First-principles data

Within HSE06, Y3RuZn3Ge2 (space group P-62m) is found to have an E$_{form}$ of -0.67 eV/atom.
Within PBEsol, ScNbO$_{4}$ (space group P-4m2) is found to have an E$_{form}$ of -3.06 eV/atom.
Pb2AuCuS2F2 (space group P-4m2) was studied in HSE06, where its conduction-band effective mass equals 0.38 m_0.
AuAg (space group P2$_{1}$/m) (on the lattice of AuIn) was studied in r2SCAN (remark: doubtful), where its Fermi-surface average of v$_{F}$ equals 10.77 10⁵ m/s.